Calculated properties

Dy2CuGe6 (space group Amm2, no. 38) by r²SCAN => absorption of a small sphere in water (400 to 700 nm) 13 μm²/μm³, absorption of a small sphere in water (700 to 1350 nm) 3.5 μm²/μm³
YNiIr2B (space group P4/mmm, no. 123) by r²SCAN => unscreened plasma energy of free electrons 2.24 eV, least unscreened plasma energy over polarisations 2.16 eV, lowest plasmon 14.50 eV, sunlight absorbed by an opaque piece 48 %, daylight through a 10 nm film 20 %, width of hyperbolic range 0.00 eV